DFT results

HZO (HfZrO4) in No. 115 ((110) in-plane biaxial strain of +1.6%, no out-of-plane cell relaxation) was studied in DFT (PBEsol), where its calculated bandgap energy equals 4.17 eV.

Within PBE+U, Eu2CuHg8 in P4/mmm is found to have a highest spin magnetic moment among all atomic sites of 6.750 μB.

Within DFT (PBE), SrCaTi2O6 in No. 121 (uniaxial ε_[110] = +1%, ε_⊥ = 0) is found to have a ΔE vs. the undeformed cell of 0.664 meV atom⁻¹ and a uniaxial stress (tension positive) of 2.492 GPa.

Mo5B6 in Cmmm (-3% biaxial strain in the (001) plane) was studied in MACE-MPA-0 (machine-learned potential), where its mean atomic volume equals 9.7 Å^3/atom.